First-principles data

formula	system	theory	remark	average length of the bonds undergoing the stretching vibration [angstrom]	longitudinal Cartesian force constant between the bonded atoms [eV/Å²]
α-cristobalite SiO2(101) with a single-silanol density of 4.9 nm⁻²	band of the symmetric C-H stretch of CH2 bonded to C and O (the lower in wavenumber of 2 such; one mode per cell) at the reacting site after the step O-HfCl3* + glycol → O-HfCl2(OCH2CH2OH)* + HCl (earlier: HfCl4 binds at O-H and loses Cl as HCl), cell area 1.6 nm²	r²SCAN+rVV10	the product may have lower forms	1.098	28.6